Relaxed structures from a DFT study of Mn on Ga's site at the Ga core of the Frank partial of vacancy type in GaAs (F-43m)

They can include metastable forms and reference structures, such as a clean host or a free molecule. Learned potentials proposed many of the starting structures, and made any amorphous part.

The defect in the dipole's cell (As308Ga307Mn, charge +1, net moment 3.3 μB), relaxed in r2SCAN:
616
Lattice="21.3215 -21.2769 -1.8854 20.0624 21.2769 1.9412 0 0 16.0337" pbc="T T T"
As 23.969 -11.877 0.05
Ga 26.288 -11.043 0.026
As 26.289 -8.586 0.031
Ga 28.536 -7.617 0
As 33.058 -7.425 0.044
Ga 7.864 -6.642 0.044
As 28.516 -5.21 0.017
Ga 23.996 -4.548 0.033
As 7.913 -4.173 0.032
Ga 30.557 -3.87 0.033
Ga 10.275 -3.618 -0.031
Ga 3.355 -2.957 0.03
As 24.071 -2.113 0.024
Ga 26.324 -1.225 -0.017
As 3.501 -0.472 0.043
As 37.725 -0.354 0.048
As 19.112 -18.343 0.092
Ga 21.497 -17.581 0.094
As 21.585 -15.118 0.073
Ga 23.942 -14.34 0.059
Ga 16.949 -14.105 0.078
As 16.999 -11.639 0.072
Ga 19.346 -10.953 0.066
Ga 12.43 -10.408 0.079
As 19.373 -8.503 0.063
As 12.442 -7.952 0.09
Ga 21.696 -7.759 0.051
Ga 14.811 -7.392 0.06
Ga 35.274 -6.251 0.054
As 21.697 -5.314 0.05
As 14.841 -4.959 0.062
Ga 17.187 -4.328 0.067
As 35.285 -3.728 0.051
Ga 37.645 -2.849 0.055
As 17.237 -1.908 0.089
Ga 29.527 -1.694 0.065
Ga 19.552 -1.172 0.065
Ga 12.698 -0.593 0.095
Ga 14.954 2.124 0.215
As 12.6 1.739 0.867
Ga 9.471 7.58 1.788
As 7.361 6.188 1.939
As 14.092 7.666 1.924
As 9.53 10.042 1.879
As 16.307 11.032 1.95
Ga 11.678 11.356 1.918
Ga 27.46 -14.286 2.034
As 27.474 -11.782 2.04
Ga 29.682 -10.609 2.018
As 29.754 -8.139 2.034
Ga 25.14 -7.784 2.037
As 25.124 -5.337 2.036
Ga 27.377 -4.423 2.009
As 4.506 -3.837 2.032
Ga 6.894 -3.167 2.034
Ga 34.065 -2.911 2.045
As 27.64 -1.997 1.96
Ga 22.98 -1.25 2.038
As 7.175 -0.653 2.023
As 34.093 -0.296 2.037
Ga 4.816 0.318 2.021
As 22.995 1.176 2.045
Ga 25.31 1.939 2.034
As 4.971 2.82 2.01
As 32.166 3.472 2.021
Ga 7.377 3.61 2.017
Ga 34.55 4.027 2.024
As 25.311 4.349 2.022
As 18.538 4.526 2.042
Ga 27.665 4.901 2.025
Ga 20.828 5.303 2.024
As 34.654 6.515 2.014
As 27.73 7.341 2.008
As 20.847 7.742 1.991
Ga 30.107 7.856 2.009
Ga 23.162 8.478 1.995
Ga 16.339 8.59 1.962
As 30.122 10.315 2
As 23.188 10.921 1.981
Ga 25.529 11.599 1.988
Ga 18.614 11.868 1.963
As 25.562 14.047 1.978
As 18.638 14.323 1.955
Ga 20.978 15.104 1.965
As 21.047 17.564 1.959
As 22.684 -18.407 2.103
Ga 17.945 -17.492 2.095
As 25.121 -15.146 2.067
As 18.065 -15.013 2.082
Ga 20.426 -14.281 2.079
As 20.476 -11.819 2.069
As 13.543 -11.343 2.072
Ga 22.812 -11.053 2.056
Ga 15.897 -10.722 2.075
As 22.831 -8.596 2.053
As 15.916 -8.27 2.076
As 8.957 -7.57 2.055
Ga 18.265 -7.627 2.068
Ga 11.307 -6.965 2.065
Ga 31.873 -6.745 2.053
As 18.286 -5.189 2.072
As 11.322 -4.48 2.071
Ga 20.601 -4.458 2.058
As 31.876 -4.211 2.056
Ga 13.73 -4.114 2.068
As 20.675 -2.021 2.06
As 13.7 -1.718 2.075
Ga 16.077 -1.072 2.081
Ga 38.962 0.455 2.052
Ga 31.895 0.988 2.056
As 16.255 1.321 2.092
Ga 18.524 2.096 2.061
Ga 13.993 5.272 2.127
As 11.569 4.754 2.537
As 12.745 1.503 3.385
As 10.85 6.892 3.662
Ga 12.896 8.292 3.905
As 12.889 10.727 3.924
As 15.148 14.257 3.945
As 17.506 17.6 3.949
As 19.977 20.876 3.949
Ga 26.279 -11.029 4.044
As 26.29 -8.564 4.046
As 12.444 -7.941 4.046
Ga 28.517 -7.528 4.025
As 33.07 -7.443 4.042
As 28.519 -5.104 4.036
Ga 24.001 -4.564 4.048
Ga 30.553 -3.673 4.041
Ga 3.355 -2.96 4.028
Mn 29.109 -1.549 4.025
Ga 26.31 -1.245 4.046
As 3.506 -0.476 4.001
Ga 1.169 0.396 3.997
Ga 35.379 0.518 4.038
As 26.429 1.134 4.045
Ga 21.864 2.016 4.048
Ga 15.04 2.119 4.027
As 8.555 2.615 4.045
As 35.626 3.048 4.034
Ga 3.752 3.652 3.996
As 28.759 4.04 4.033
As 21.917 4.45 4.034
Ga 31.137 4.463 4.039
Ga 24.227 5.186 4.038
Ga 17.433 5.351 4.045
As 31.21 6.925 4.019
Ga 33.576 7.471 4.021
As 24.275 7.617 3.998
As 17.439 7.784 3.986
Ga 26.618 8.265 3.986
Ga 19.737 8.588 3.996
As 26.643 10.701 3.986
As 19.749 11.035 3.974
Ga 29.017 11.246 4.001
Ga 15.132 11.781 3.952
Ga 22.076 11.796 3.982
As 22.121 14.252 3.972
Ga 24.474 14.967 3.983
Ga 17.468 15.132 3.956
Ga 19.875 18.4 3.958
As 19.114 -18.343 4.104
Ga 21.5 -17.583 4.108
As 21.585 -15.119 4.086
Ga 23.941 -14.34 4.075
Ga 16.948 -14.109 4.084
As 23.965 -11.874 4.063
As 16.999 -11.644 4.077
Ga 19.346 -10.955 4.073
Ga 12.435 -10.397 4.061
As 19.373 -8.505 4.071
Ga 21.696 -7.764 4.06
Ga 14.81 -7.373 4.086
Ga 7.857 -6.638 4.059
Ga 35.276 -6.248 4.057
As 21.698 -5.318 4.061
As 14.832 -4.934 4.095
Ga 17.184 -4.325 4.078
As 7.899 -4.165 4.064
As 35.281 -3.723 4.05
Ga 37.642 -2.848 4.064
As 24.068 -2.13 4.051
As 17.238 -1.905 4.067
Ga 19.552 -1.166 4.055
Ga 12.704 -0.782 4.135
As 37.724 -0.352 4.055
Ga 8.247 0.113 4.147
As 30.665 0.33 4.061
As 19.562 1.264 4.091
As 15.17 4.513 4.087
Ga 10.266 -3.642 4.177
Ga 11.027 3.097 4.25
As 10.35 -1.223 4.815
Ga 28.714 1.717 4.781
Ga 9.557 7.335 5.785
As 9.598 9.888 5.831
As 7.349 6.151 5.9
As 13.993 7.536 5.938
Ga 11.681 11.33 5.924
Ga 27.494 -14.308 6.046
As 27.489 -11.799 6.035
Ga 29.711 -10.653 5.95
As 29.767 -8.168 5.999
Ga 31.872 -6.745 6.024
As 31.877 -4.208 6.029
As 4.47 -3.852 6.041
Ga 4.668 0.339 6.031
As 22.955 1.165 6.046
Ga 25.241 1.904 6.033
As 4.955 2.822 6
As 32.168 3.41 6.037
Ga 7.377 3.602 6.017
Ga 34.538 4.02 6.039
As 25.348 4.333 6.022
Ga 27.689 5.019 6.005
Ga 20.811 5.292 6.039
As 34.653 6.508 6.029
As 27.718 7.425 6.001
As 20.859 7.734 5.996
Ga 30.11 7.874 6.015
Ga 16.251 8.523 5.979
Ga 23.172 8.478 6
As 30.129 10.329 6.008
As 23.19 10.92 5.987
As 16.283 10.985 5.961
Ga 25.534 11.58 5.995
Ga 18.593 11.846 5.974
As 25.562 14.034 5.989
As 18.628 14.308 5.963
Ga 20.971 15.096 5.972
As 21.045 17.559 5.963
As 22.696 -18.406 6.116
Ga 17.943 -17.491 6.105
As 25.139 -15.147 6.076
As 18.062 -15.012 6.092
Ga 20.421 -14.281 6.087
As 20.474 -11.818 6.079
As 13.534 -11.32 6.079
Ga 22.808 -11.05 6.067
Ga 15.897 -10.733 6.081
As 22.829 -8.594 6.066
As 15.918 -8.287 6.078
Ga 25.137 -7.779 6.052
As 8.971 -7.577 6.061
Ga 18.264 -7.631 6.077
Ga 11.356 -7.094 6.078
As 25.124 -5.334 6.059
As 18.282 -5.195 6.079
As 11.407 -4.665 6.084
Ga 20.597 -4.463 6.067
Ga 27.376 -4.417 6.058
Ga 13.741 -4.009 6.101
Ga 6.835 -3.167 6.064
Ga 34.081 -2.929 6.06
As 20.647 -2.028 6.068
As 27.662 -1.996 6.114
As 13.852 -1.564 6.142
Ga 22.957 -1.261 6.061
Ga 16.2 -1.029 6.088
As 6.925 -0.637 6.084
As 34.164 -0.328 6.061
Ga 38.971 0.453 6.062
Ga 31.975 0.871 6.053
As 16.055 1.374 6.133
Ga 18.389 2.111 6.079
As 18.509 4.537 6.069
Ga 13.896 5.085 6.073
As 12.108 3.441 6.384
As 10.38 -1.188 7.342
Ga 28.641 1.8 7.26
As 10.706 6.872 7.841
Ga 12.828 8.214 7.934
As 12.872 10.679 7.933
Ga 26.287 -11.043 8.046
Ga 28.536 -7.619 8.028
As 33.059 -7.426 8.037
As 28.515 -5.213 8.041
As 7.913 -4.173 8.048
Ga 10.276 -3.618 7.985
Ga 3.355 -2.957 8.047
Ga 29.531 -1.703 8.04
Ga 8.333 0.209 7.963
Ga 1.167 0.398 8.037
As 30.558 0.48 8.042
As 26.414 1.151 8.03
As 8.587 2.825 8.045
As 35.627 3.045 8.044
Ga 3.772 3.653 8.005
As 28.744 4.099 8.003
As 21.926 4.448 8.037
Ga 31.133 4.472 8.019
Ga 24.232 5.186 8.01
As 31.212 6.932 8.02
Ga 33.573 7.49 8.026
As 24.273 7.616 8.008
As 17.448 7.784 7.98
Ga 26.618 8.255 8.022
Ga 19.743 8.585 7.989
As 26.641 10.692 8.007
As 19.75 11.032 7.979
Ga 29.011 11.243 8.01
Ga 15.112 11.766 7.956
Ga 22.075 11.792 7.988
As 22.112 14.246 7.979
As 15.142 14.251 7.951
Ga 24.461 14.956 7.986
Ga 17.465 15.13 7.963
As 17.508 17.601 7.956
Ga 19.882 18.402 7.965
As 20.003 20.88 7.958
As 19.113 -18.343 8.111
Ga 21.498 -17.581 8.112
As 21.585 -15.118 8.09
Ga 23.942 -14.34 8.077
Ga 16.948 -14.105 8.096
As 23.968 -11.877 8.067
As 16.999 -11.639 8.089
Ga 19.345 -10.953 8.083
Ga 12.43 -10.406 8.095
As 26.288 -8.586 8.05
As 19.373 -8.502 8.081
As 12.442 -7.95 8.107
Ga 21.696 -7.76 8.071
Ga 14.811 -7.391 8.077
Ga 7.864 -6.642 8.06
Ga 35.274 -6.251 8.066
As 21.697 -5.314 8.073
As 14.841 -4.958 8.079
Ga 23.996 -4.548 8.064
Ga 17.187 -4.327 8.085
Ga 30.558 -3.878 8.051
As 35.286 -3.728 8.068
Ga 37.646 -2.849 8.074
As 24.071 -2.114 8.067
As 17.237 -1.907 8.107
Ga 19.551 -1.171 8.086
Ga 26.325 -1.228 8.07
Ga 12.698 -0.592 8.111
As 3.501 -0.472 8.06
As 37.728 -0.355 8.071
Ga 35.385 0.516 8.071
As 19.57 1.259 8.051
Ga 21.871 2.014 8.051
As 15.11 4.529 8.117
Ga 17.388 5.354 8.077
Ga 14.954 2.124 8.232
Ga 10.728 4.363 8.159
As 12.6 1.74 8.885
Ga 9.471 7.58 9.799
As 14.092 7.666 9.939
As 9.531 10.042 9.886
Ga 11.679 11.356 9.921
Ga 29.686 -10.622 10.03
As 29.762 -8.159 10.049
Ga 27.406 -4.388 10.041
As 4.507 -3.838 10.049
As 27.72 -1.958 10.049
As 7.175 -0.653 10.04
Ga 4.817 0.318 10.038
Ga 25.304 1.952 10.042
As 4.972 2.82 10.027
As 32.162 3.469 10.041
Ga 7.377 3.61 10.033
Ga 34.547 4.027 10.044
As 25.305 4.359 10.036
Ga 27.655 4.913 10.027
Ga 20.828 5.304 10.038
As 7.362 6.189 9.953
As 34.653 6.515 10.032
As 27.728 7.35 10.016
As 20.847 7.743 10.007
Ga 30.107 7.859 10.025
Ga 23.163 8.479 10.008
Ga 16.339 8.59 9.978
As 30.123 10.317 10.016
As 23.188 10.921 9.996
As 16.307 11.031 9.965
Ga 25.53 11.597 10
Ga 18.614 11.868 9.98
As 25.563 14.046 9.992
As 18.638 14.323 9.971
Ga 20.978 15.104 9.982
As 21.047 17.563 9.976
As 22.685 -18.408 10.12
Ga 17.943 -17.492 10.113
As 25.121 -15.148 10.084
As 18.065 -15.013 10.099
Ga 20.426 -14.28 10.096
Ga 27.461 -14.29 10.051
As 20.478 -11.817 10.086
As 27.475 -11.788 10.057
As 13.545 -11.339 10.089
Ga 22.814 -11.049 10.073
Ga 15.899 -10.72 10.092
As 22.837 -8.59 10.071
As 15.918 -8.268 10.093
Ga 25.147 -7.771 10.056
As 8.957 -7.569 10.072
Ga 18.266 -7.625 10.086
Ga 11.307 -6.964 10.081
Ga 31.891 -6.775 10.057
As 25.147 -5.32 10.059
As 18.286 -5.188 10.09
As 11.321 -4.48 10.087
Ga 20.601 -4.455 10.079
As 31.888 -4.262 10.058
Ga 13.729 -4.113 10.084
Ga 6.894 -3.167 10.051
Ga 34.063 -2.927 10.065
As 20.672 -2.018 10.082
As 13.699 -1.717 10.092
Ga 22.975 -1.248 10.071
Ga 16.074 -1.07 10.097
As 34.08 -0.304 10.061
Ga 38.963 0.454 10.073
Ga 31.884 0.984 10.054
As 22.992 1.179 10.059
As 16.256 1.321 10.108
Ga 18.524 2.097 10.076
As 18.538 4.526 10.058
Ga 13.993 5.272 10.142
As 11.569 4.755 10.552
As 12.745 1.504 11.403
As 10.848 6.894 11.676
Ga 12.894 8.294 11.918
As 12.886 10.729 11.935
Ga 28.512 -7.583 12.043
Ga 3.356 -2.961 12.045
Ga 29.53 -1.694 12.039
As 3.508 -0.477 12.017
Ga 1.171 0.395 12.014
Ga 15.04 2.12 12.044
Ga 3.753 3.651 12.013
As 31.212 6.931 12.035
Ga 33.577 7.476 12.038
As 24.274 7.622 12.015
As 17.439 7.784 12.003
Ga 26.616 8.27 11.999
Ga 19.737 8.587 12.013
As 26.643 10.705 12.001
As 19.749 11.035 11.991
Ga 29.017 11.248 12.017
Ga 15.131 11.779 11.967
Ga 22.077 11.795 11.998
As 15.147 14.255 11.959
As 22.121 14.251 11.989
Ga 24.474 14.964 11.999
Ga 17.468 15.131 11.973
As 17.507 17.599 11.967
Ga 19.876 18.399 11.975
As 19.978 20.876 11.968
As 19.114 -18.344 12.12
Ga 21.499 -17.585 12.124
As 21.584 -15.121 12.103
Ga 23.939 -14.344 12.091
Ga 16.947 -14.11 12.101
As 23.961 -11.879 12.08
As 17 -11.644 12.093
Ga 19.347 -10.953 12.09
Ga 26.275 -11.042 12.061
Ga 12.437 -10.395 12.078
As 26.28 -8.582 12.063
As 19.376 -8.503 12.088
As 12.444 -7.939 12.063
Ga 21.7 -7.759 12.077
As 33.074 -7.457 12.06
Ga 14.81 -7.372 12.102
Ga 7.857 -6.638 12.076
Ga 35.278 -6.257 12.074
As 21.707 -5.313 12.078
As 28.494 -5.186 12.053
As 14.831 -4.934 12.111
Ga 24.009 -4.547 12.064
Ga 17.182 -4.324 12.094
As 7.899 -4.165 12.08
Ga 30.548 -3.876 12.057
As 35.283 -3.732 12.068
Ga 37.643 -2.849 12.081
As 24.094 -2.113 12.068
As 17.232 -1.904 12.083
Ga 19.543 -1.164 12.071
Ga 26.362 -1.234 12.062
As 37.717 -0.353 12.073
As 30.543 0.492 12.064
Ga 35.368 0.515 12.058
As 26.402 1.148 12.058
As 19.561 1.267 12.106
Ga 21.862 2.02 12.062
As 8.556 2.615 12.062
As 35.623 3.046 12.052
As 28.74 4.11 12.056
As 15.169 4.514 12.104
As 21.915 4.454 12.051
Ga 31.13 4.47 12.056
Ga 24.224 5.193 12.054
Ga 17.433 5.351 12.061
Ga 10.266 -3.642 12.194
Ga 12.703 -0.782 12.151
Ga 8.247 0.113 12.164
Ga 11.027 3.099 12.267
As 10.35 -1.223 12.832
Ga 28.619 1.82 12.816
Ga 9.558 7.33 13.802
As 9.6 9.879 13.848
As 7.35 6.147 13.917
Ga 11.683 11.321 13.942
Ga 29.716 -10.666 13.972
As 29.776 -8.187 14.018
Ga 4.668 0.338 14.048
Ga 25.226 1.914 14.049
As 4.955 2.821 14.017
As 32.159 3.405 14.05
Ga 7.377 3.6 14.034
As 25.343 4.342 14.04
Ga 27.676 5.056 14.036
As 34.651 6.507 14.044
As 13.99 7.54 13.955
As 27.713 7.454 14.026
As 20.859 7.734 14.014
Ga 30.111 7.878 14.032
Ga 16.25 8.523 13.996
Ga 23.172 8.479 14.019
As 30.131 10.333 14.024
As 23.19 10.92 14.006
As 16.281 10.985 13.978
Ga 25.535 11.579 14.013
Ga 18.592 11.845 13.991
As 25.562 14.033 14.007
As 18.627 14.307 13.98
Ga 20.97 15.095 13.989
As 21.046 17.557 13.98
As 22.696 -18.407 14.132
Ga 17.943 -17.491 14.119
As 25.139 -15.149 14.092
As 18.062 -15.011 14.108
Ga 20.422 -14.279 14.104
Ga 27.495 -14.311 14.064
As 20.476 -11.815 14.095
As 27.49 -11.804 14.052
As 13.534 -11.319 14.096
Ga 22.811 -11.046 14.084
Ga 15.898 -10.734 14.097
As 22.836 -8.588 14.081
As 15.918 -8.287 14.094
Ga 25.145 -7.766 14.067
As 8.971 -7.577 14.078
Ga 18.264 -7.631 14.092
Ga 11.356 -7.094 14.095
Ga 31.889 -6.771 14.056
As 25.147 -5.315 14.069
As 18.282 -5.195 14.094
As 11.406 -4.665 14.101
Ga 20.596 -4.462 14.079
Ga 27.404 -4.379 14.061
As 31.887 -4.255 14.061
Ga 13.741 -4.009 14.118
As 4.47 -3.852 14.059
Ga 6.835 -3.167 14.081
Ga 34.077 -2.942 14.073
As 20.643 -2.027 14.079
As 27.739 -1.952 14.056
Ga 22.951 -1.259 14.06
Ga 16.198 -1.029 14.105
As 6.926 -0.637 14.101
As 34.135 -0.333 14.071
Ga 38.97 0.452 14.077
Ga 31.936 0.863 14.071
As 22.944 1.168 14.063
Ga 18.389 2.112 14.096
Ga 34.532 4.017 14.054
As 18.509 4.538 14.086
Ga 13.896 5.089 14.09
Ga 20.812 5.293 14.058
As 13.85 -1.564 14.159
As 16.055 1.375 14.151
As 12.107 3.446 14.401
Ga 28.625 1.818 15.29
As 10.38 -1.188 15.361
As 10.704 6.874 15.862
Ga 8.333 0.209 15.981
As 26.402 1.154 16.042
Ga 3.772 3.651 16.022
As 28.739 4.117 16.022
Ga 31.132 4.472 16.037
Ga 24.234 5.186 16.033
As 31.211 6.934 16.036
Ga 33.574 7.489 16.042
As 24.272 7.616 16.029
As 17.447 7.784 15.997
Ga 12.826 8.216 15.955
Ga 19.743 8.585 16.007
As 12.869 10.681 15.957
As 26.64 10.697 16.03
As 19.749 11.032 15.997
Ga 29.011 11.243 16.028
Ga 15.11 11.765 15.974
Ga 22.074 11.792 16.006
As 15.141 14.249 15.971
As 22.111 14.245 15.997
Ga 24.461 14.955 16.004
Ga 17.464 15.129 15.981
As 17.509 17.6 15.973
Ga 19.882 18.402 15.982
As 20.003 20.879 15.973
Ga 1.167 0.397 16.052
As 30.541 0.496 16.077
Ga 35.379 0.515 16.078
As 19.569 1.259 16.07
Ga 21.87 2.015 16.072
As 8.587 2.825 16.062
As 35.626 3.045 16.056
As 21.926 4.449 16.057
As 15.11 4.53 16.133
Ga 17.388 5.354 16.095
Ga 26.616 8.261 16.052
Ga 10.727 4.366 16.178
